Computed values

Task: estimate the r2SCAN with semicore states result for a Zn atom (bonded to 4 O at 1.95 to 2.02 Å) in amorphous oxide with a metal composition of In:Ga:Zn = 1:1:4 (defect-free, melt-quenched sample 4) (remark: such values missed their lab check; a learned potential made the glass).
Answer: ⁶⁷Zn quadrupole coupling C_Q (eQV_zz/h) -20.0 MHz

Q: What does ωB97M-V/SMD//B3LYP-D4 give for hydrolytic Si–N scission by liquid H2O in a Si(NH2)2F-NHSiH3 cluster representing silicon nitride (associative route in pure H₂O, 2 explicit waters in addition to the reactants) (remark: this method missed its lab check; the change with temperature is unreliable; ωB97M-V's Si-N barriers are far below those from measured etch rates)?
A: The maximum Gibbs energy rise from the reactants or any minimum to a later transition state at 80 °C is 79.1 kJ mol⁻¹, the decadic logarithm of the Eyring–Polanyi rate per bond in s⁻¹ at 80 °C in neat water is 1.2, the maximum Gibbs energy rise from the reactants or any minimum to a later transition state at 160 °C is 96.0 kJ mol⁻¹ and the decadic logarithm of the Eyring–Polanyi rate per bond in s⁻¹ at 160 °C in neat water is 1.4.

Task: estimate the TASK on r2SCAN geometries result for GaN (P63mc) with Sn on 2.08% of the Ga sites (9.2×10²⁰ cm⁻³) (periodic array of neutral dopants, at the undoped r2SCAN lattice, no spin-orbit coupling) (remark: not checked against measurements).
Answer: Fermi level referenced to the CBM in the charged, jellium-compensated undoped cell with as many conduction electrons 1.161 eV

Q: What does r2SCAN meta-GGA give for cleavage on the (101) plane of TiSi2 (Fddd, #70) (C54 crystal, b axis shortest and c longest, split between planes spaced 1.03 Å to give two silicon-terminated surfaces)?
A: The traction at a rigid opening displacement of 1.4 Å is 16.9 GPa, the traction at a rigid opening displacement of 1.9 Å is 5.37 GPa, the traction at a rigid opening displacement of 2.6 Å is 1.56 GPa and the traction at a rigid opening displacement of 3.6 Å is 0.49 GPa.